First-principles data

Compound, Space group, System, Method, Computed E_g (direct) [eV]
Na2AgPO4, I-42m, -, B1WC, 4.238
Cs2PdF6, P-3m1, -, HSE06, 4.412
ZrAuIn, F-43m, lattice parameters set to TiAuIn values, PBEsol, 0.538
MgZn3Se4, P3m1, lattice parameters set to MgZn3S4 values, HSE06, 3.259